{"compound": "Co2Pd2Ni(110) surface", "space_group": "I4mm, No. 107", "system": "3.7 Å film", "method": "DFT-HSE06", "total magnetic moment per atom [Bohr magnetons per atom]": 1.13}
{"compound": "BaMn2PAs(100) surface", "space_group": "I4mm, No. 107", "system": "7.6 Å film", "method": "DFT-PBEsol", "total magnetic moment per atom [Bohr magnetons per atom]": 0.83}